Simulation summary

r2SCAN-D4//ωB97X-D3(BJ) run on loss of SH from HSCH2CH2SH to give CH2CH2SH in the gas phase, parent molecule: 1,2-ethanedithiol (remark: not checked against measurements) finished: bond dissociation energy at 0 K = 2.88 eV
B2GP-PLYP-D3(BJ)//ωB97X-D3(BJ) run on gas-phase dissociation ZnMe(O2CH) → ZnMe + O2CH (remark: not checked against measurements) finished: bond dissociation energy at 0 K = 4.75 eV
ωB97M-V//ωB97X-D3(BJ) run on loss of H2O from SiCl2(OH2) to give SiCl2 in the gas phase (remark: not checked against measurements) finished: bond dissociation energy at 0 K = 0.47 eV
B2GP-PLYP-D3(BJ)//ωB97X-D3(BJ) run on the gas-phase dissociation Ru(PhEt)(chd) → Ru(PhEt) + chd, PhEt: ethylbenzene, chd: 1,3-cyclohexadiene (remark: not checked against measurements) finished: bond dissociation energy at 0 K = 4.11 eV